Computed values

Formula; Symmetry; Theory; Mean interband ε2 from 800 to 2500 nm
ScIr₂Si₂; I4/mmm, tetragonal; r²SCAN; 24
LaRhSn₃; P2/m, monoclinic; r²SCAN; 18
Ta4GaC2As; P-6m2; r²SCAN; 37
HfTe; Pnma, orthorhombic; r²SCAN; 22